With PET-OMat-S (machine-learned potential), we obtain for a sheet of Ge3Sb6SeS2Te9 (remark: doubtful: the cell and its end members may not have kept one structure) an energy of mixing from GeSb2SeTe3 and GeSb2STe3 as such sheets of 1.847 meV/atom.